Calculated properties

RbAg3BrICl2 (P4/mmm); PET-OMat-S (machine-learned potential); formation energy: -0.7 eV/atom
W2SSe3 (P3m1); DFT-PBE (remark: doubtful: it includes the strain energy of another functional's geometry); formation energy: -0.6 eV/atom
In4N3P (P3m1); DFT-r2SCAN; formation energy: 0.0 eV/atom
CdHg5Te6 (cadmium mercury telluride) (Pm); AM05; formation energy: -0.2 eV/atom
hexagonal YAlO3 (P63/mmc); DFT (LDA); formation energy: -3.6 eV/atom [experimental value: YAlO3 (perovskite, Pnma): formation enthalpy -1813.4 kJ/mol (298 K)]
B2NP (C2/m); DFT-r2SCAN (remark: doubtful: it includes the strain energy of another functional's geometry); formation energy: -0.3 eV/atom
ZnSn (Pbca); DFT-PBEsol; formation energy: 0.1 eV/atom
LuFeCrO4 (lutetium iron chromium oxide) (R3m); MS2 (remark: doubtful: it includes the strain energy of another functional's geometry); formation energy: -2.4 eV/atom